Simulation summary

amorphous InGaZnO<sub>4</sub> (a-InGaZnO<sub>4</sub>), O atom (bonded to 2 In and 1 Ga; to 3 In and 1 Ga without the defect; 3.10 Å from the defect) at an O vacancy holding one H (charge -1; as H on metal; the missing O was bonded to 3 In and 1 Zn; nearest metals In at 2.1 Å, Zn at 2.3 Å, In at 2.5 Å, In at 2.8 Å and Ga at 3.0 Å) by LAK on r2SCAN geometries (remark: such values missed their lab check; a learned potential made the glass; it may ionize in a larger cell; metals trap two of the electrons, and in HSE06 such forms are almost never as stable as charge +1; includes a lasting rearrangement of the glass) -> C_Q (e²qQ/h) of ¹⁷O 3.52 MHz